Computed values

| Compound | Space group | Theory | Atomic volume [A^3/atom] |
|---|---|---|---|
| rhombohedral LiCuPdI6 | R3 | r2SCAN+rVV10 | 30.9 |